Q: What does r2SCAN on HSE06 geometries give for a Sr–F defect pair (Sr_Hf–F_O) in baddeleyite-type hafnium dioxide (0 charge state, spin-1/2, at the O site with 3 Hf neighbors at an average distance of 2.08 Å, near-C1 symmetry) (remark: this charge is never the stable one)?
A: The sum of F atomic spin populations is 0.00 electrons, the sum of Hf atomic spin populations is -0.02 electrons, the sum of O atomic spin populations is 1.01 electrons and the sum of Sr atomic spin populations is 0.02 electrons.

Q: What does PBEsol ΔSCF on r2SCAN+rVV10 geometries give for an O atom (in C2H6ClO3Si; bonded to O and Si) of the adsorbed product of the step O-SiMe2Cl* + O3 → O-SiMeCl(OOOMe)* (earlier: SiMe2Cl2 binds at O-H and loses Cl as HCl) on α-cristobalite SiO2(101) with 4.9 single silanols per nm² (coverage 0.61 per nm²) (remark: its lab check passed, but had no case like this; the product may have lower forms; less sure, as electrons probably drifted into a level that the hole pulls down)?
A: The binding energy E_b of the oxygen 1s level with respect to the vacuum level of the surface without adsorbates (calibrated to one measured line) is 538.76 eV and the O 1s core-level shift with respect to the substrate line is 0.82 eV.

Q: What does HSE06 + one-dimensional multiphonon theory give for Pd on Ti's site in rutile TiO2 [P42/mnm] (net spin 1 μB at charge -1 and 2 μB at charge -2) (remark: a lower electronic state was found; depends on the cell's size; the host also self-traps holes; from an extrapolated curve; other routes probably dominate; such values missed their lab check badly, and real capture can be far faster)?
A: The hole capture cross section by direct multiphonon emission at room temperature for the defect in charge state -2 is 1.6e-22 cm², the hole capture cross section by direct multiphonon emission at 150 K for the defect in charge state -2 is 1.1e-22 cm², the hole capture cross section by direct multiphonon emission at 450 K for the defect in charge state -2 is 2.8e-22 cm², the hole capture coefficient C_p at room temperature by direct multiphonon capture, initial charge state -2 is 1.2e-15 cm³/s and the E_a(σ_p) near 300 K, q = -2 before capture is 0.03 eV.

Q: What does DD-r2SCAN give for interstitial Ni in α-Al2O3 [R-3c] (net spin 1 μB at charge +3 and 2 μB at charge +2)?
A: The (+3/+2) triple donor level above the valence band is 1.07 eV and the (+3/+2) triple donor level below the conduction band is 9.08 eV.

Task: estimate the r2SCAN result for a P–Cl defect pair (P_Si–Cl_C) in 4H-silicon carbide (4H polytype, charge +1, Cs symmetry, atom: the defect's P, with 3 C and 3 Si as neighbours).
Answer: highest single-atom vibrational wavenumber with all other atoms frozen 529 cm^-1, ν̃_E (intermediate-stiffness axis, all other atoms fixed) 526 cm^-1 and Einstein-oscillator wavenumber ν̃_E for one atom vibrating along its axis of smallest force constant in an otherwise rigid lattice 393 cm^-1

Task: estimate the HSE06 result for Sb on Si's site next to Te on Si's site in diamond cubic Si [Fd-3m] (charge 0, spin 1/2, about C3v symmetry, nucleus: Si with 4 Si at 2.35 to 2.36 Å, 5.72 Å from the atom with the most spin, mean of 6 alike) (remark: the cell is far too small for this state).
Answer: net unpaired spin inside the atomic Voronoi polyhedron 0.006 electrons, N_s↑ − N_s↓ in the atom's PAW sphere 0.002 electrons and p contribution to the site's PAW-sphere spin magnetisation 0.001 electrons

Q: What does B3LYP-D4/C-PCM with no outer waters give for [Hf(C₂H₅O₂)(OH)(H₂O)₆]²⁺(aq) (dodecahedral, singlet, ligand bound by 1 alcohol O, protonated at alcohol O; ligand, in any protonation state: ethylene glycol)?
A: The O–H bond length for the most positively charged H is 0.972 angstrom, the ZPVE is 625.4 kJ/mol and the hafnium coordination number (CN) is 8.

Q: What does HSE06 give for V_O with added N near the a-SiO₂/a-InGaZnO₄ interface (z = 6.4 Å into amorphous InGaZnO₄, with z = 0 at interface 1) (remark: one site in one model; a nearby site is lower; a lower state of another sort isn't counted; a lower structure may be missing; the defect moves or rebonds away from this site; includes a wider rearrangement of the stack; an unsure charge correction; not checked against measurements)?
A: The binding energy E_b referenced to an isolated N atom, positive for a bound state, for the Fermi level at the valence band maximum of amorphous InGaZnO₄ is 9.94 eV and the energy required to remove the N atom to a free atom, with the Fermi level at midgap of amorphous InGaZnO₄ is 6.00 eV.